DFT results

formula, space group, system, theory, distance from Li to P (the 4 nearest P) [Å], stretching force constant between Li and P (the 4 nearest P) [eV/Å²], distance from Li to In (the 6 nearest In) [Å], stretching force constant between Li and In (the 6 nearest In) [eV/Å²]
zincblende indium phosphide, F4̄3m, "interstitial Li atom (Liᵢ), q = +1", r²SCAN, 2.55, 1.2, 3.06, 0.9